{"compound": "orthorhombic tungsten molybdenum silicide WMoSi4", "space_group": "Cmmm, orthorhombic", "method": "GGA-PBE", "remark": "without LO-TO splitting", "top zone-centre optical mode [cm-1]": 433}
{"compound": "HfWC", "space_group": "P3m1", "method": "GGA-PBEsol", "remark": "without LO-TO splitting", "top zone-centre optical mode [cm-1]": 659}